DFT results

formula; space group; method; atomic volume [Å³/atom]
ordered Mg₀.₈Zn₀.₂Se; #12; MACE-MPA-0 (machine-learned potential); 20.5